DFT results

Calculations on the (101) surface plane of NaPoSe<sub>2</sub> (I4<sub>1</sub>/amd) (10.7 Å thick film) with DFT-HSE06 yield an E<sub>vac</sub> − E<sub>F</sub> of 4.00 eV.
Calculations on the (100) surface plane of PdZrAs<sub>2</sub> (P4/nmm) (9.7 Å thick film) with DFT-HSE06 yield an E<sub>vac</sub> − E<sub>F</sub> of 4.53 eV.
Calculations on a (110)-oriented film of Hf<sub>5</sub>In<sub>3</sub> (roughly 11 Å in thickness, a {100} face of the cubic parent, outermost indium substituted with magnesium) with WC yield an E<sub>vac</sub> − E<sub>F</sub> of 3.31 eV.
Calculations on the (100) surface plane of Ca<sub>3</sub>Pt<sub>2</sub>Au (Cmmm) (7.4 Å thick film) with v2-sregTM yield an E<sub>vac</sub> − E<sub>F</sub> of 3.16 eV.
With DFT-PBEsol, we obtain for the (10-11) surface of Nb6Cu7 (R-3m) (12.6 Å film) an E<sub>vac</sub> − E<sub>F</sub> of 4.06 eV.
Calculations on a (101) film of Ca4PtAu (about 12 Å thick ({111} on the underlying cubic axes), with Mg for the outermost Ca) with DFT-HSE06 yield an E<sub>vac</sub> − E<sub>F</sub> of 3.72 eV.
With DFT-HSE06, we obtain for the (001) surface plane of VW<sub>5</sub>Mo<sub>6</sub> (Immm) (6.6 Å thick film) an E<sub>vac</sub> − E<sub>F</sub> of 4.87 eV.
Calculations on the (001) surface plane of PtSbTe (P2<sub>1</sub>3) (9.8 Å thick film) with DFT-PBEsol yield an E<sub>vac</sub> − E<sub>F</sub> of 4.53 eV.
Calculations on the (110) surface of LiTaIrAl (F-43m) (10.8 Å film) with DFT-PBEsol yield an E<sub>vac</sub> − E<sub>F</sub> of 3.84 eV.
Calculations on the (100) surface plane of MgSc<sub>2</sub>Sn<sub>2</sub> (P4/mbm) (7.4 Å thick film) with DFT-HSE06 yield an E<sub>vac</sub> − E<sub>F</sub> of 3.48 eV.
With DFT-PBEsol, we obtain for a (001) film of Ti2NbGe6 (about 14 Å thick ({0001} on the underlying hexagonal axes), with Mo for the outermost Ti) an E<sub>vac</sub> − E<sub>F</sub> of 4.56 eV.
Calculations on the (001) surface plane of La<sub>2</sub>Au<sub>4</sub>Ag<sub>3</sub> (Fmmm) (21.7 Å thick film) with DFT-HSE06 yield an E<sub>vac</sub> − E<sub>F</sub> of 3.71 eV.
Calculations on the (11-20) surface of Sc2AsSe (R-3m) (7.6 Å film) with DFT-HSE06 yield an E<sub>vac</sub> − E<sub>F</sub> of 3.40 eV.
Calculations on the (100) surface plane of GdCo<sub>2</sub>B<sub>2</sub> (I4/mmm) (8.8 Å thick film) with mBEEF (remark: doubtful) yield an E<sub>vac</sub> − E<sub>F</sub> of 4.32 eV.
With DFT-PBEsol, we obtain for the (110) surface of AgCu5 (P4/mmm) (3.7 Å film) an E<sub>vac</sub> − E<sub>F</sub> of 4.79 eV.
Calculations on the (10-10) surface plane of La<sub>6</sub>In<sub>2</sub>Sb (P-62m) (22.6 Å thick film) with v2-sregTM yield an E<sub>vac</sub> − E<sub>F</sub> of 2.98 eV.